Simulation summary

When Rb2CrF4 [P4/mmm] is calculated with r2SCAN+U, the ΔEf is -2.87 eV per atom.
We ran r2SCAN+rVV10 on BeNbBr6 [P1] and found that its ΔEf is -1.00 eV per atom.
We ran GGA-PBE on L12 LaSn3 and found that its total magnetic moment per atom is 0.00 Bohr magnetons per atom.
When CaNiIn2 intermetallic [Cmcm, No. 63] is calculated with r²SCAN, the bulk modulus is 64 GPa.
When Re2Rh2Ir intermetallic [Cmcm, No. 63] is calculated with r²SCAN, the ΔEf is -0.22 eV per atom.
We ran r2SCAN+rVV10 on silver tantalum chloride (AgTaCl6) [R3, No. 146] and found that its calculated lowest direct bandgap is 2.40 eV.
When lithium tin arsenide (Li8SnAs) [R-3m, No. 166] is calculated with GGA-PBE, the ΔEf is -0.40 eV per atom.
When HfTeS [P3m1, No. 156] is calculated with r2SCAN+rVV10, the ΔEf is -1.37 eV per atom.
We ran r²SCAN on CuFe3S5 [P1] and found that its ΔEf is -0.51 eV per atom.
When cesium manganese aluminum fluoride (CsMnAlF6) [Imma, No. 74] is calculated with r2SCAN+U, the volumetric mass density is 4.00 g/cm3 and the ΔE vs. competing phases is -35 meV atom⁻¹.
When iron nickel zinc boride (Fe4NiZnB4) [Pmm2, No. 25] is calculated with r²SCAN, the total magnetic moment per atom is 0.00 Bohr magnetons per atom.
When ThTe2 [I41/amd] is calculated with r2SCAN+rVV10, the ΔEf is -1.26 eV per atom.
We ran r2SCAN+U fit to orders on FeAlSb2O8 [P2/m, No. 10] (transition: Néel) and found that its mean-field Néel temperature T_N from energy mapping is 65 K, its Curie–Weiss temperature ΘCW from exchange parameters fitted to magnetic orderings is -74 K, its magnon bandwidth from energy mapping is 7 meV and its spin-wave velocity (total-energy mapping) is 3.3 km s⁻¹.
When Cs2KBP2 [R-3m, No. 166] is calculated with G0W0 from r2SCAN, the calculated smallest vertical QP gap minus fundamental QP gap (G₀W₀ without e–h interaction) is 0.20 eV.
We ran r²SCAN on lithium sulfide (Li2S2) [Pnma, No. 62] and found that its total magnetic moment per atom is 0.00 Bohr magnetons per atom.
When barium copper selenide (BaCuSe2) [P4/nmm, No. 129] is calculated with r²SCAN, the volumetric mass density is 6.05 g/cm3, the E_coh per atom is 3.91 eV per atom and the DOS(EF) is 0.11 per eV per atom.
We ran r2SCAN+rVV10 on CsMn2SbO [I4mm, No. 107] and found that its volumetric mass density is 5.43 g/cm3, its ΔE vs. competing phases is 215 meV atom⁻¹, its E_coh per atom is 3.55 eV per atom and its DOS(EF) is 0.09 per eV per atom.
When Li5Mg24 intermetallic [I-43m, No. 217] is calculated with GGA-PBEsol, the ΔEf is 0.04 eV per atom.
We ran r²SCAN on Ra(N3)2 [C2/m, No. 12] and found that its V/N is 18.8 Å^3/atom.
When Mn2PN3 [P1, No. 1] is calculated with r2SCAN+rVV10, the V/N is 11.3 Å^3/atom.
We ran r²SCAN on CrAsS [Pmn21, No. 31] and found that its calculated lowest direct bandgap is 0.85 eV.
When ScMn4Ga8 intermetallic [I4/mmm, No. 139] is calculated with r²SCAN, the V/N is 15.1 Å^3/atom.
When PdSnI6 [P-31c] is calculated with HSE, the calculated band gap is 0.00 eV.
We ran r²SCAN on K2NiSb2 [Cmmm] and found that its volumetric mass density is 4.19 g/cm3, its E_coh per atom is 2.62 eV per atom and its DOS(EF) is 0.522 per eV per atom.